First-principles data

MoSe2, sheet, two layers, parallel, Se over Mo by vdW-DF (remark: doubtful) → ionization potential 5.28 eV